Ta6Nb2PbSnB8 (space group #44); r²SCAN; ΔHf: -0.70 eV atom⁻¹
LiY11W12O48 (space group #8); r2SCAN+U; ΔHf: -2.84 eV atom⁻¹
LiTl5Ag4S10 (space group #12); r2SCAN+rVV10; ΔHf: -0.29 eV atom⁻¹
Na3Sr2SbO6 (space group #70); r²SCAN; ΔHf: -2.21 eV atom⁻¹
Cd3(OH)2Br2Cl2 (space group #166); HSE06+D3; ΔHf: -1.08 eV atom⁻¹
Zr2Ge3 (space group #63), no spin; r²SCAN; ΔHf: -0.59 eV atom⁻¹
Zr3Ag2Zn2 (space group #139); r²SCAN; ΔHf: -0.20 eV atom⁻¹
AgZnF4 (space group P21/c); r²SCAN; ΔHf: -1.93 eV atom⁻¹
Ti3Ag2B4 (space group #164); r²SCAN; ΔHf: -0.71 eV atom⁻¹
Li2ZrN2 (space group #164); r2SCAN+D4; ΔHf: -1.36 eV atom⁻¹
Zr2Ta4Al7 (space group R-3m); r²SCAN; ΔHf: -0.43 eV atom⁻¹
Ti5N6 (space group #12); r²SCAN; ΔHf: -1.80 eV atom⁻¹